DFT results

Compound & Space group & Case & Functional & Remark & Result \\
\hline
4H-carborundum & - & Cu substitutional on Si (CuSi), polytype 4H, h site of the Si sublattice, defect charge -2, spin moment 1 μ$_B$, 1×10²⁰ defects per cm³, excluding scattering by free carriers & r2SCAN + T-matrix and Boltzmann transport & this method missed its lab check on dopants that give free carriers; leaves out scattering by the defect's spin or reorientation; rough, as its electronic state depends on the k-points; sensitive to a small gap between the defect's levels & mean phonon-defect scattering rate from the mass change alone (2 THz) 0.13 ns⁻¹; mean phonon-defect scattering rate from the mass change alone (3 THz) 0.76 ns⁻¹; mean phonon-defect scattering rate from the mass change alone (4 THz) 3.2 ns⁻¹; mean phonon-defect scattering rate from the mass change alone (6 THz) 48 ns⁻¹; mean phonon-defect scattering rate from the mass change alone (8 THz) 130 ns⁻¹; mean phonon-defect scattering rate from the mass change alone (12 THz) 52 ns⁻¹ \\
ZnInGaO4 & R3m & S on O's site, ordered model, (1 Ga + 3 Zn)-coordinated O site, neutral, 1e20 defects/cm³ & HSE06 (partly with r2SCAN force constants) + T-matrix and Boltzmann transport & the same calculation in r2SCAN missed its lab check; the real, disordered material conducts heat much less well & mean phonon-defect scattering rate from the mass change alone (1.5 THz) 0.026 ns⁻¹ \\